Calculated properties

Within r²SCAN+rVV10, MoS2 (P63/mmc) (2H polytype, in shear on (10-10) along [-12-10], other stresses relaxed) (remark: past the first instability in r2SCAN+rVV10) is found to have a shortest Mo-S distance (among the unstrained crystal's neighbours, at the highest stress) of 2.33 Å and a longest Mo-S distance (among the unstrained crystal's neighbours, at the highest stress) of 2.48 Å.